crystal	space group	case	method	remark	result
pristine W(110)	-	reaction Hf(NMe2)4 → C8H23HfN4* + H* (by C-H scission; Hf(NMe2)4 = tetrakis(dimethylamido)hafnium) at a full inhibitor layer of trimethylamine (bound by NMe3 → C3H8N* + ½ H2; 3.4 per nm²), less one molecule per cell,, 1.48 nm² periodic slab, gas held at 10 Pa	transition-state theory on r2SCAN+rVV10	not checked against measurements; assumes that the H is carried off; with estimated vibrations	common logarithm of the net per-site reaction rate in s⁻¹ at 150 °C, competition from other reactions ignored -4.9; common logarithm of the net per-site reaction rate in s⁻¹ at 250 °C, competition from other reactions ignored -5.3; common logarithm of the net per-site reaction rate in s⁻¹ at 350 °C, competition from other reactions ignored -5.5
gaseous Al(CF3)Cl	-	name: chloro(trifluoromethyl)aluminium	ωB97X-D3(BJ)	-	aluminum–carbon distance 2.052 angstrom; aluminum–chlorine distance 2.094 angstrom; C–Al–Cl interatomic angle 113 degrees
alpha-quartz silica	P3_221, trigonal	H(i)–O(i) complex, total spin moment of 1 μB in the 0 charge state and 0 μB in the -1 charge state, with a metastable structure in the -1 charge state	DFT (r2SCAN)	-	generalised configuration coordinate offset ΔQ between the 0 and -1 charge states 3.08 amu^½ Å; largest atomic displacement between the 0 and -1 charge states 0.53 angstrom
HfZrO4	Pc	F on O's site next to a vacancy of O, polar orthorhombic phase, Hf and Zr in alternate (001) planes, charge -3, on the O site with 2 Hf at 2.04 to 2.13 Å and 1 Zr at 2.17 Å and the O site with 2 Zr at 2.04 to 2.16 Å and 1 Hf at 2.13 Å, atom: Zr with 5 O at 2.21 to 2.75 Å, 1 F at 2.23 Å and 1 Zr at 3.04 Å, 1.7 Å from the defect	r2SCAN ΔSCF	such values missed their lab check, which had only other elements	ΔEB(Zr 3d) relative to the perfect crystal -3.52 eV; initial-state Zr 3d binding-energy shift with respect to the pristine crystal -2.14 eV; core-hole screening component of the zirconium 3d XPS chemical shift vs. the defect-free crystal -1.38 eV
wurtzite Al0.75Sc0.25N with hafnium substituted on 6.25% of cation sites and a compensating cation-vacancy concentration of 2.08% of cation sites	-	(0001) film, εxx = εyy = 0%, single SQS cell (Al32Sc12Hf3N48)	r2SCAN+rVV10	not checked against measurements	ε⊥^S (static, E ⊥ c) 9.45; c-axis static dielectric constant, strain-clamped 14.90
amorphous Si3N4 with surface densities of 4.3 NH2 and 4.3 NH per nm²	-	p-toluidine adsorbed, surface cell area 1.16 nm²	transition-state theory on HSE06-D3(BJ)//r2SCAN+rVV10	not checked against measurements; one patch of a glass that a learned potential made; the slab has a lower form	Arrhenius activation energy for molecular desorption (250 °C) 0.88 eV; log10 of the rate coefficient for molecular desorption in s⁻¹ at 150 °C 7.4; log10 of the rate coefficient for molecular desorption in s⁻¹ at 250 °C 9.5; log10 of the rate coefficient for molecular desorption in s⁻¹ at 350 °C 10.8; log10 of the rate coefficient for molecular desorption in s⁻¹ at 450 °C 11.8
Ru(0001)-(2×2) with 0.25 ML of O in hcp sites	-	N atom (bonded to 2 C and Hf, and to Ru of the surface; one of 2 alike) of intact adsorbed Hf(NMe2)4, coverage 0.99 × 10¹⁴ cm⁻²	PBEsol ΔSCF on r2SCAN+rVV10 geometries	its lab check passed, but had no case like this	N 1s core-level binding energy relative to EF (calibrated against one experimental peak) 397.81 eV
dissociative electron ionisation of an isolated CoH(CO)2 molecule into CoH(CO)⁺, neutral CO and 2 outgoing electrons	-	-	PBE0-D3(BJ)//ωB97X-D3(BJ)	not checked against measurements; a ground state's spin is unsure	thermochemical threshold at 0 K 9.25 eV
reduced-density amorphous InGaZnO4 (ρ = 4.75 g cm⁻³)	-	O atom (neighbours Zn at 1.92 Å (which has 4 O), Zn at 1.94 Å (4 O), In at 2.04 Å (5 O)), defect-free, melt-quenched sample 1, broadened by 1 eV, energy scale aligned to the experimental peak of ZnO	r2SCAN with half a core hole	not checked against measurements; a learned potential made the glass	absolute height of the 1st of 3 peaks in the oxygen K-edge absorption spectrum 0.83 Mb; absolute height of the 2nd of 3 peaks in the oxygen K-edge absorption spectrum 1.03 Mb; maximum cross-section of the 3rd of 3 peaks in the O K-edge absorption spectrum 0.57 Mb
monoclinic HfO2	P21/c	C on O's site next to Ti on Hf's site, charge +2, at a 3-fold site of O, C1 symmetry, local vibrational mode: the only one	HSE06 at r2SCAN's lattice	its lab check passed, but had no case like this	ν_harm 957 cm⁻¹
amorphous In-Ga-Zn oxide (In:Ga:Zn = 4:2:3)	-	O atom (bonded to 1 In, 1 Ga and 1 Zn; 3.68 Å from the defect) at an O vacancy holding two H (charge 0; as two H on metals; the missing O was bonded to 2 In and 2 Ga; nearest metals Ga at 1.7 Å, Ga at 2.2 Å, In at 2.4 Å, In at 2.4 Å and Zn at 3.6 Å)	HSE06 on r2SCAN geometries	such values missed their lab check; a learned potential made the glass	C_Q(¹⁷O) 5.79 MHz
substitutional F at the O site in a-InGaZnO with In:Ga:Zn = 3:1:1	-	O site, originally CN = 3 with r(O–In) = 2.03, 2.06, 2.09 Å, EC − EF = 0, w.r.t. ½F2 and ½O2	hybrid DFT (HSE06)	a learned potential made the glass; not checked against measurements; one site in one model; includes a lasting rearrangement of the glass	energy required to form the defect in charge state -1 0.93 eV